Crystal; System; Functional; Remark; Surface segregation energy from the fifth atomic layer to a covered site (negative if favourable) [eV]; Segregation energy from the fifth atomic plane to a 3-fold site in the topmost plane (negative means favourable) [eV]; E_seg (atomic layer 5 → 3, negative if favorable) [eV]
H-covered AlN(0001); neutral Sc atom on Al's site, H on three top atoms in four, 1.00 nm² cell; rev-vdW-DF2//r²SCAN+rVV10; "r2SCAN+rVV10 missed its lab check; includes a rearrangement of the surface"; -1.07; -1.06; 0.08